First-principles data

beryllium selenide (BeSe) (P63mc), (11-20)-oriented surface by r2SCAN+rVV10 => surface energy γ 0.68 J/m2
Cs4Te3S3 (P21) by r2SCAN => ion-clamped dielectric constant (r²SCAN) 5.18
Li2TiS3 (C2/m) by r2SCAN => heat of formation -1.55 eV atom⁻¹
Li2GeP2 (I-42d) by r2SCANh => heat of formation -0.46 eV atom⁻¹
Cs6Cu2Si2Te7Se (Pm) by r2SCAN => volume 41.6 Å^3/atom
TaPt2 (Cmcm), gap: HSE06, wavelength: 365, period: 100, width: 30, height: 150 by Meep, on r2SCAN => wire-grid PER at 365 nm 50.6 dB, optical transmission through the wire-grid polarizer (WGP) at 365 nm 54 %
MgCdSb2 (P21/c) by r2SCAN+rVV10 => magnetization M 0.00 μB per atom
KTmO2 (P63/mmc) by DD-RSH-CAM (remark: 4f levels left out) => calculated DD-RSH-CAM E_g(min. direct) − E_g(fundamental) 0.00 eV
BaZrTe3 (Pnma) by r2SCAN+rVV10 => magnetization M 0.00 μB per atom
MgV2O4 (I41/a), temperature: 600 by Boltzmann equation in r2SCAN+U => mean phonon Γ/ω at 600 K (r2SCAN+U BTE) 1.80 %, wave-like tunneling fraction of the lattice thermal conductivity at 600 K from the Boltzmann transport equation with r2SCAN+U 4.24 %
Ho6IrO12 (R-3) by r2SCAN => shear modulus of elasticity 73 GPa, E 191 GPa
PbSc3Te6 (R-3), spin-orbit: if heavy by the Boltzmann equation for a metal (on r2SCAN's electron-phonon coupling, with PBEsol's spin-orbit correction) => ρ_ph(300 K) from r2SCAN with any SOC correction 65.30 uOhm cm, phonon-limited resistivity along the most conductive direction at 300 K 43.97 uOhm cm, ρ_max/ρ_min over crystal directions 49.71, r2SCAN electron mean free path at 300 K, including any spin-orbit correction 8.6 nm, electron Drude lifetime τ_D at T = 300 K from r2SCAN, with spin–orbit correction if any 19.3 fs, ρ(300 K) for 8 nm × 8 nm wire (r2SCAN, SOC-corrected where applicable) 71.4 uOhm cm
ErFeC (P42/mmc), (102)-oriented surface by r2SCAN => work function Φ 3.50 eV
GaCrF6 (R-3) by r2SCAN+U => volume 11.6 Å^3/atom
Cs2Ag2Cu2TaVTe8 (P2) by r2SCAN+rVV10 => heat of formation -0.49 eV atom⁻¹
AgScTe2 (P-3m1) by r2SCAN+rVV10 => ρ_calc 6.51 g/cc, decomposition energy (negative if stable) 4 meV/atom, cohesive energy 4.03 eV atom⁻¹
LiLaZnP2 (P3m1), temperature: 300 by Boltzmann equation in PET-MAD, on a structure that the potential relaxed and DFT didn't => average κ_L at 300 K (MLIP, BTE) 4.45 W/mK, MLIP-BTE lattice thermal conductivity κ_L in the best-conducting direction at 300 K 4.61 W/mK, κ_L along the lowest-κ direction at 300 K (MLIP, BTE) 4.36 W/mK, κ_L,max/κ_L,min at 300 K (MLIP, BTE) 1.06, MLIP-BTE average κ_lat at 300 K with no isotope scattering 4.51 W/mK, mean relative phonon linewidth at 300 K (BTE, machine-learning potential) 2.33 %
Os5PtB4 (P-6m2) by time-dependent r2SCAN => position of the main maximum of −Im(1/ε) in TD-DFT 29.7 eV
La3Cu3Bi4 (I-43d) by PBEsol, on the structure from HSE06, of the electrons alone, at long wavelengths => refractive index calculated with the PBEsol functional 5.572, PBEsol birefringence 0.000
Zr2OsPtSb2 (P21/m) by r2SCAN, with independent particles => k_film(365 nm) 2.46, refractive index n of the film at 365 nm 3.11
SrSc4Si5O17 (P21/m), (100)-oriented surface by r2SCAN => surface energy γ 1.10 J/m2
barium hexagallate (BaGa12O19) (P63mc) by HSE06 => calculated bandgap 4.09 eV
V2W2O11 (C2/m) by r2SCAN+U => volume 13.2 Å^3/atom
Na2SnBrCl3 (Imm2) by r2SCAN+rVV10 => compression modulus 22 GPa